Formula  Case  Functional  Remark  Result
gas-phase dissociative ionization e⁻ + GeCl2(SMe2) → GeCl2 + Me2S⁺ + 2 e⁻  -  CCSD(T)//ωB97X-D3(BJ)  not checked against measurements  thermochemical threshold energy at 0 K 9.43 eV
bare Au(111)  ordered monolayer of the carboxylic acid C12H24O2 (R-COOH → RCOO* + ½ H2, R = undecyl), 4.58 molecules per nm², 1 per cell  r2SCAN+rVV10 on rev-vdW-DF2 geometries  not checked against measurements; without the herringbone reconstruction  reaction energy per molecule (from the uncoated surface and the gas, negative if favourable) -0.66 eV; work function of the uncoated surface 5.25 eV
heavily doped AlP (F-43m) with 1.56% substitution of P by Ge ([Ge] = 3.8×10²⁰ cm⁻³)  neutral dopant in a 3m configuration, repeated periodically, cell clamped at the dopant-free r2SCAN lattice, SO coupling ignored  LAK on r2SCAN geometries  not checked against measurements; another form is close in energy, and other methods may prefer it; the valence band edge is ill-defined  computed mean energy of the lowest minority-spin impurity band in the gap (above the valence band edge) 0.15 eV; computed bottom of the lowest minority-spin impurity band in the gap (above the valence band edge) 0.00 eV; computed top of the lowest minority-spin impurity band in the gap (above the valence band edge) 0.30 eV; filling of the lowest minority-spin impurity band in the gap 100 %; share on Ge of the lowest minority-spin impurity band in the gap 29 %; share on Ge's neighbors of the lowest minority-spin impurity band in the gap 15 %
gaseous Si(nBu)F3  name: butyltrifluorosilane  G0W0@ωB97X-D3(BJ)//ωB97X-D3(BJ)  -  binding energy of occupied level 1 (counted from the highest, with levels of like energy grouped) 11.7 eV; binding energy of occupied level 2 (counted from the highest, with levels of like energy grouped) 12.4 eV; binding energy of occupied level 3 (counted from the highest, with levels of like energy grouped) 12.6 eV; binding energy of occupied level 4 (counted from the highest, with levels of like energy grouped) 13.3 eV; binding energy of occupied level 5 (counted from the highest, with levels of like energy grouped) 13.5 eV; binding energy of occupied level 6 (counted from the highest, with levels of like energy grouped) 14.5 eV
2×1-reconstructed Si(100) surface with each dimer atom capped by a single hydrogen atom  reaction Si-H* + InCl3 → Si-InCl2* + HCl (ligand exchange on a hydrogen-ended surface), calculated in a cell of 1.18 square nanometers  r2SCAN+rVV10  -  zero-point correction to the adsorption energy before reaction 0.01 eV
amorphous mixed oxide of indium, gallium and zinc in the atomic proportions 1:4:1  Zn atom (bonded to 4 O; to 5 O without the defect; 2.24 Å from the defect) at an O vacancy (charge +2; the missing O was bonded to 1 In, 1 Ga and 1 Zn; nearest metals Zn at 2.2 Å, In at 2.4 Å, Ga at 2.7 Å, Ga at 3.2 Å and Ga at 3.8 Å)  DFT (r2SCAN)  not checked against measurements; a learned potential made the glass; without the cell's charged background, about 0.2 eV higher per unit of positive charge; with the core hole its sign may differ  initial-state Zn 1s binding-energy shift (relative to its element's mean in the defect-free film) 0.46 eV; initial-state Zn 1s binding-energy shift (relative to the same atom without the defect) 0.57 eV
the product complex of the gas-phase ligand exchange NbH2F3 + SiH4 → NbH3F2 + SiH3F  singlet  ωB97X-D3(BJ)  -  entropy at 298 K and 1 bar relative to the separated reactants -123.1 J/(mol K); total Hirshfeld charge on the first reactant's atoms -0.13 e
the reaction RhCl(CO)2* → Rh(CO)2* + Cl* on Rh(211) precovered with 7.5 NH per nm²  1.07 nm² cell  harmonic transition-state theory on optB88-vdW//rev-vdW-DF2  the same calculation in rev-vdW-DF2 missed its lab check on clean surfaces' barriers; the layer rearranges into a higher form than its reference, and a lower one may exist; an adsorbed state may be short-lived; may be too fast, as any rise to the separated fragments isn't counted  log10 of the forward rate constant in s⁻¹ (200 °C) 12.5; log10 of the forward rate constant in s⁻¹ (300 °C) 12.5; log10 of the forward rate constant in s⁻¹ (400 °C) 12.5